Computed values

wurtzite AlN (P63mc), vanadium (V, which isn't a vacancy) on Al's site, charge -1, spin 3/2, about C1 symmetry, nucleus: N with 3 Al at 1.83 to 1.85 Å and 1 V at 2.07 Å, 2.07 Å from the atom with the most spin
functional: DD-PBE0 on HSE06 geometries
¹⁴N isotropic hyperfine coupling constant: -1.85 MHz
¹⁴N anisotropic hyperfine constant b (A∥ = a + 2b): -0.54 MHz
C_Q(¹⁴N): 0.29 MHz
net spin within the atom's Voronoi cell: 0.062 electrons

h-boron nitride, Si_B–V_B, at the measured lattice, charge -3, spin 1/2, about C1 symmetry, nucleus: N with 2 B at 1.41 to 1.45 Å and 1 Si at 1.71 Å, 1.71 Å from the atom with the most spin
functional: DD-PBE0 on HSE06 geometries
¹⁴N isotropic hyperfine coupling constant: 5.59 MHz
¹⁴N anisotropic hyperfine constant b (A∥ = a + 2b): 1.87 MHz
net spin within the atom's Voronoi cell: 0.033 electrons

ordered Hf₀.₅Zr₀.₅O₂ (No. 7), N_O–Ti_Hf, polar orthorhombic phase, Hf and Zr in alternate (001) planes, charge 0, spin 1/2, on the O site with 2 Hf and 1 Zr at a mean 2.11 Å, about C1 symmetry, nucleus: N with 1 Ti at 1.94 Å, 1 Hf at 2.26 Å and 1 Zr at 2.29 Å, part of the defect and with the most spin
functional: HSE
remark: this charge is never the stable one
¹⁴N isotropic hyperfine coupling constant: 21.0 MHz
¹⁴N anisotropic hyperfine constant b (A∥ = a + 2b): 36.7 MHz
C_Q(¹⁴N): 5.50 MHz
EFG asymmetry parameter η: 0.08
net spin within the atom's Voronoi cell: 0.846 electrons
site-projected net spin of s character (PAW sphere): 0.018 electrons

Si2N2O (Cmc21), N on O's site next to O on N's site, charge +1, spin 1/2, about C1 symmetry, nucleus: N with 3 Si at 1.69 to 1.74 Å, 2.78 Å from the atom with the most spin
functional: DD-PBE0 on HSE06 geometries
¹⁴N isotropic hyperfine coupling constant: 1.39 MHz
¹⁴N anisotropic hyperfine constant b (A∥ = a + 2b): 1.73 MHz
C_Q(¹⁴N): -2.12 MHz
net spin within the atom's Voronoi cell: 0.026 electrons

rutile GeO2 (P42/mnm), N on O's site next to N on O's site, charge -1, spin 1/2, about C1 symmetry, nucleus: N with 3 Ge at 1.82 to 1.83 Å, part of the defect, 2.7 Å from the atom with the most spin
functional: PBEsol on HSE06 geometries
¹⁴N isotropic hyperfine coupling constant: 9.29 MHz
¹⁴N anisotropic hyperfine constant b (A∥ = a + 2b): 10.1 MHz
C_Q(¹⁴N): -2.62 MHz
net spin within the atom's Voronoi cell: 0.204 electrons

gallium mononitride (GaN), B_Ga–Mn_Ga, charge +1, spin 3/2, about C1 symmetry, nucleus: N with 1 Mn at 1.88 Å and 3 Ga at 2.00 to 2.01 Å, 1.88 Å from the atom with the most spin
functional: r2SCAN on HSE06 geometries
remark: in a test radical the isotropic part was over 25% off the all-electron value
¹⁴N isotropic hyperfine coupling constant: -2.09 MHz
¹⁴N anisotropic hyperfine constant b (A∥ = a + 2b): -1.82 MHz

β-trisilicon tetranitride (No. 176), Al_Si–Si_N, charge +1, spin 1/2, on the N site with 3 Si at a mean 1.73 Å, about C1 symmetry, nucleus: N with 2 Si at 1.68 to 1.71 Å and 1 Al at 1.79 Å, 2.67 Å from the atom with the most spin
functional: DD-PBE0 on HSE06 geometries
remark: this charge is never the stable one
¹⁴N isotropic hyperfine coupling constant: 26.3 MHz
¹⁴N anisotropic hyperfine constant b (A∥ = a + 2b): 5.14 MHz
net spin within the atom's Voronoi cell: 0.099 electrons

cubic yttrium sesquioxide (No. 206), Ge_Y–N_O, charge -1, spin 1/2, on the Y site with 6 O at a mean 2.28 Å, about C1 symmetry, nucleus: N with 1 Ge at 1.82 Å and 3 Y at 2.30 to 2.41 Å, part of the defect, 1.82 Å from the atom with the most spin
functional: r2SCAN on HSE06 geometries
remark: this charge is never the stable one; in a test radical the isotropic part was over 25% off the all-electron value
¹⁴N isotropic hyperfine coupling constant: 27.6 MHz
¹⁴N anisotropic hyperfine constant b (A∥ = a + 2b): 8.51 MHz

bixbyite In2O3 (Ia-3), N on O's site next to Zn on In's site, charge +3, spin 1/2, on the In site with 6 O at a mean 2.19 Å, about C1 symmetry, nucleus: N with 2 O at 1.33 Å and 1 Zn at 1.93 Å, part of the defect and with the most spin
functional: DD-PBE0 on HSE06 geometries
¹⁴N isotropic hyperfine coupling constant: 41.3 MHz
¹⁴N anisotropic hyperfine constant b (A∥ = a + 2b): 36.4 MHz
C_Q(¹⁴N): 4.76 MHz
net spin within the atom's Voronoi cell: 0.587 electrons

HfSiO4 (I41/amd), Al on Si's site next to N on O's site, charge +1, spin 1/2, about C1 symmetry, nucleus: N with 1 O at 1.43 Å, 1 Al at 1.94 Å and 1 Hf at 2.15 Å, part of the defect and with the most spin
functional: r2SCAN on HSE06 geometries
remark: this charge is never the stable one; in a test radical the isotropic part was over 25% off the all-electron value
¹⁴N isotropic hyperfine coupling constant: 64.2 MHz
¹⁴N anisotropic hyperfine constant b (A∥ = a + 2b): 43.5 MHz